Simulation summary

(11-20)-oriented MgZnSe2 surface in R3m, slab thickness = 16.6 Å
functional: DFT-PBE
mean distance to the nearest neighbour: 2.486 Å
distance between the film's outermost nuclei: 15.04 Å
shortest distance between two atoms: 2.404 Å

MnP-type PdGe in Pnma, (001) surface, 6.2 Å film
functional: DFT-PBEsol
mean distance to the nearest neighbour: 2.475 Å
distance between the film's outermost nuclei: 5.008 Å
shortest distance between two atoms: 2.468 Å

(11-20)-oriented yttrium orthoaluminate surface in R-3c, slab thickness = 5.3 Å
functional: DFT-r2SCAN
mean distance to the nearest neighbour: 1.911 Å
distance between the film's outermost nuclei: 4.465 Å
shortest distance between two atoms: 1.804 Å

(001)-oriented IrCoGe2 surface in P21, slab thickness = 9.6 Å
functional: DFT-PBEsol
mean distance to the nearest neighbour: 2.400 Å
distance between the film's outermost nuclei: 7.971 Å
shortest distance between two atoms: 2.326 Å

(010)-oriented Pb6SSe2Te3 surface in C2/m, slab thickness = 19.9 Å
functional: DFT-PBEsol
mean distance to the nearest neighbour: 2.976 Å
distance between the film's outermost nuclei: 17.88 Å
shortest distance between two atoms: 2.769 Å

(010)-oriented W2Mo3 surface in Fmmm, slab thickness = 6.7 Å
functional: DFT-PBEsol
mean distance to the nearest neighbour: 2.655 Å
distance between the film's outermost nuclei: 4.306 Å
shortest distance between two atoms: 2.644 Å

CuSnO2 in P4mm, sheet, 3 layers
functional: rev-vdW-DF2
mean distance to the nearest neighbour: 2.023 Å
height between the outermost atoms: 10.48 Å
mean spacing of the layers: 4.454 Å

(110)-oriented B1 cadmium oxide surface, slab thickness = 5.0 Å
functional: DFT-PBEsol
mean distance to the nearest neighbour: 2.299 Å
distance between the film's outermost nuclei: 3.201 Å
shortest distance between two atoms: 2.289 Å

WMoS2Se2 in Cm, 2D form, 2-layer
functional: r2SCAN+D3(BJ)
mean distance to the nearest neighbour: 2.444 Å
height between the outermost atoms: 9.565 Å
mean spacing of the layers: 6.345 Å

(110)-oriented molybdenum surface in Im-3m, slab thickness = 19.9 Å
functional: DFT-r2SCAN
mean distance to the nearest neighbour: 2.691 Å
distance between the film's outermost nuclei: 17.65 Å
shortest distance between two atoms: 2.644 Å

(001)-oriented rock-salt lanthanum monosulfide surface, slab thickness = 14.5 Å
functional: DFT-PBEsol
mean distance to the nearest neighbour: 2.852 Å
distance between the film's outermost nuclei: 11.84 Å
shortest distance between two atoms: 2.778 Å

(11-20)-oriented CdZn2Se3 surface in P3m1, slab thickness = 6.2 Å
functional: DFT-PBE
mean distance to the nearest neighbour: 2.470 Å
distance between the film's outermost nuclei: 4.762 Å
shortest distance between two atoms: 2.415 Å

β-HgS in F-43m, (110) surface, 12.5 Å film
functional: DFT-PBEsol
mean distance to the nearest neighbour: 2.489 Å
distance between the film's outermost nuclei: 10.75 Å
shortest distance between two atoms: 2.478 Å

(11-20)-oriented wurtzite cadmium selenide surface, slab thickness = 6.5 Å
functional: DFT-PBEsol
mean distance to the nearest neighbour: 2.589 Å
distance between the film's outermost nuclei: 4.633 Å
shortest distance between two atoms: 2.565 Å

(11-20)-oriented InGaAsP surface in P3m1, slab thickness = 4.1 Å
functional: DFT-PBE
mean distance to the nearest neighbour: 2.403 Å
distance between the film's outermost nuclei: 2.551 Å
shortest distance between two atoms: 2.334 Å

(100)-oriented Mn2InB2 surface in Cmmm, slab thickness = 8.6 Å
functional: DFT-PBEsol
remark: doubtful
mean distance to the nearest neighbour: 2.041 Å
distance between the film's outermost nuclei: 7.801 Å
shortest distance between two atoms: 1.727 Å

(110)-oriented BaFe2S3 surface in Cmcm, slab thickness = 19.8 Å
functional: DFT-PBEsol
remark: doubtful
mean distance to the nearest neighbour: 2.312 Å
distance between the film's outermost nuclei: 18.68 Å
shortest distance between two atoms: 2.134 Å

(010)-oriented MgCdZn2Te4 surface in Cm, slab thickness = 4.5 Å
functional: DFT-PBE
mean distance to the nearest neighbour: 2.645 Å
distance between the film's outermost nuclei: 2.944 Å
shortest distance between two atoms: 2.588 Å

(100)-oriented Lu4S5O surface in C2, slab thickness = 14.7 Å
functional: DFT-r2SCAN
mean distance to the nearest neighbour: 2.405 Å
distance between the film's outermost nuclei: 13.08 Å
shortest distance between two atoms: 2.130 Å

Sb4Se3Te3 in Cm, sheet, 2 layers
functional: r2SCAN+D3(BJ)
mean distance to the nearest neighbour: 2.911 Å
height between the outermost atoms: 17.23 Å
mean spacing of the layers: 10.10 Å

(11-20)-oriented hexagonal lithium peroxide surface, slab thickness = 4.7 Å
functional: DFT-PBE
mean distance to the nearest neighbour: 1.730 Å
distance between the film's outermost nuclei: 3.133 Å
shortest distance between two atoms: 1.546 Å

InAl2NP2 in P3m1, (11-20) surface, 3.7 Å film
functional: DFT-PBE
mean distance to the nearest neighbour: 2.127 Å
distance between the film's outermost nuclei: 2.911 Å
shortest distance between two atoms: 1.830 Å

InAlO3 in R3m, (11-20) surface, 11.5 Å film
functional: DFT-PBE
mean distance to the nearest neighbour: 1.914 Å
distance between the film's outermost nuclei: 11.28 Å
shortest distance between two atoms: 1.720 Å

SnPt3S2Se6 in P2/m, 2D form, 1-layer slab
functional: PBE+D3(BJ)
mean distance to the nearest neighbour: 2.480 Å
height between the outermost atoms: 3.128 Å
lattice constant a: 3.689 Å
lattice constant b: 12.73 Å